Calculated properties

A (100)-oriented surface of YPd2Si [Pnma] (10.9 Å film) was studied in rMS-RPBEl, where its DOS near E_F (about ±0.2 eV) equals 0.565 states/eV per atom.
Within HSE, a (110) film of MgHfZrAg (about 9 Å thick) is found to have a DOS near E_F (about ±0.2 eV) of 0.669 states/eV per atom.
Within OFR2, Ti6Ni2N [C2/m] is found to have a DOS near E_F (about ±0.2 eV) of 0.840 states/eV per atom.
Within HSEsol, the (010) surface of Pd5Te [C2/m] (4.0 Å film) (remark: doubtful) is found to have a DOS near E_F (about ±0.2 eV) of 0.496 states/eV per atom.
Within HSEsol, a (311)-oriented surface of Mn3Pt [Pm-3m] (4.3 Å film) (remark: doubtful: the result may owe much to the strain of another method's geometry) is found to have a DOS near E_F (about ±0.2 eV) of 0.359 states/eV per atom, a spin polarisation in the vicinity of the Fermi level of -33.66 % and a maximum local spin moment of 4.227 Bohr magnetons.
Within GGA-PBEsol, a (001)-oriented surface of ScNiP [Pnma] (7.0 Å film) is found to have a DOS near E_F (about ±0.2 eV) of 0.665 states/eV per atom.
Within HSE, the (001) surface of ScPdGa [Pnma] (11.2 Å film) is found to have a DOS near E_F (about ±0.2 eV) of 0.575 states/eV per atom.
Within HSE, a (110)-oriented surface of CrMnIrSi [F-43m] (8.2 Å film) (remark: doubtful) is found to have a DOS near E_F (about ±0.2 eV) of 0.215 states/eV per atom, a spin polarisation in the vicinity of the Fermi level of 42.28 % and a maximum local spin moment of 4.128 Bohr magnetons.
Within HSE, L12 YbIn3 is found to have a DOS near E_F (about ±0.2 eV) of 0.329 states/eV per atom and a Fermi-surface average of v_F of 11.02 10⁵ m/s.
Within GGA-PBEsol, Mg2LaY2 [Cmcm] is found to have a DOS near E_F (about ±0.2 eV) of 1.167 states/eV per atom, a Voigt–Reuss–Hill shear modulus of 21.17 GPa, a Young's modulus (Voigt–Reuss–Hill average) of 53.99 GPa, a ν_VRH of 0.276, a polycrystalline P-wave velocity of 4.018 km/s and a v_t (polycrystal) of 2.237 km/s.
Within HSE, Sc4CNO2 [I4/mmm] is found to have a DOS near E_F (about ±0.2 eV) of 0.152 states/eV per atom.
Hf3Zr2N4 [C2/m] was studied in GGA-PBEsol, where its DOS near E_F (about ±0.2 eV) equals 0.378 states/eV per atom.
Within r²SCAN, CoTi2Si2 [P4/mbm] is found to have a DOS near E_F (about ±0.2 eV) of 0.461 states/eV per atom.
A (100)-oriented surface of copper germanide [I4/mmm] (11.0 Å film) was studied in HSE (remark: doubtful), where its DOS near E_F (about ±0.2 eV) equals 0.203 states/eV per atom.
Within vdW-DF2, a (11-20)-oriented surface of Nb4GeC2Sb [P-6m2] (4.9 Å film) is found to have a DOS near E_F (about ±0.2 eV) of 0.560 states/eV per atom.
Within HSE, the (100) surface of Hf2CN [P4/nmm] (8.0 Å film) is found to have a DOS near E_F (about ±0.2 eV) of 0.292 states/eV per atom.
A (100)-oriented surface of NbMo [P4/nmm] (6.8 Å film) was studied in WC, where its DOS near E_F (about ±0.2 eV) equals 1.132 states/eV per atom.
The (11-20) surface of HfTa2NbN4 [P3m1] (4.5 Å film) was studied in mBEEF, where its DOS near E_F (about ±0.2 eV) equals 0.582 states/eV per atom.
A (100)-oriented surface of VRuNiGa [I-4m2] (5.7 Å film) was studied in r²SCAN, where its DOS near E_F (about ±0.2 eV) equals 0.809 states/eV per atom.
La3BiSe2 [P-3m1] was studied in GGA-PBEsol, where its DOS near E_F (about ±0.2 eV) equals 0.484 states/eV per atom, its Voigt–Reuss–Hill shear modulus equals 33.76 GPa, its Young's modulus (Voigt–Reuss–Hill average) equals 86.84 GPa, its single-crystal elastic constant C11 equals 111.7 GPa, its single-crystal elastic constant C12 equals 37.96 GPa and its single-crystal elastic constant C13 equals 54.69 GPa.
Within MS1, a (100)-oriented surface of Mg2IrSi2 [P4/mbm] (9.3 Å film) is found to have a DOS near E_F (about ±0.2 eV) of 0.391 states/eV per atom.
The (100) surface of WRu4Al3 [I4/mmm] (4.2 Å film) was studied in r2SCAN+SOC (remark: doubtful), where its DOS near E_F (about ±0.2 eV) equals 1.063 states/eV per atom.
Within r2SCAN+SOC, a (10-11)-oriented surface of AlB2-type tantalum diboride (16.6 Å film) is found to have a DOS near E_F (about ±0.2 eV) of 0.250 states/eV per atom.
The (11-20) surface of IrRh2Ni2Al5 [R3m] (8.3 Å film) was studied in HSE, where its DOS near E_F (about ±0.2 eV) equals 0.319 states/eV per atom.